Computed values

HSE06 hybrid DFT predicts that PdAuCoSn2 (space group P3m1) has an electronic DOS in a window of about ±0.2 eV centered on the Fermi energy of 0.352 states/eV per atom, a G_Hill of 34.13 GPa, a Young's modulus (Voigt–Reuss–Hill average) of 94.22 GPa, an elastic stiffness c11 of 183.1 GPa, an elastic stiffness c12 of 119.7 GPa and an elastic stiffness c13 of 90.89 GPa.